Computed values

formula  symmetry  case  method  remark  maximum long-time d-shell magnetic moment in the paramagnetic phase [μ_B]  maximum instantaneous local moment of a d shell [μ_B]  QP mass enhancement
palladium trifluoride  R-3c, No. 167  -  PBEsol+DMFT  -  0.581  1.235  2.282
ZrTi  P-6m2  1 + 1 superlattice  PBEsol+DMFT  -  0.127  1.658  1.097
FeB-type titanium monosilicide  Pnma, No. 62  -  PBEsol+DMFT  -  0.000  1.638  1.137
trimanganese silicide  P63/mmc, No. 194  -  PBEsol+DMFT  not the ground state  1.169  2.252  2.624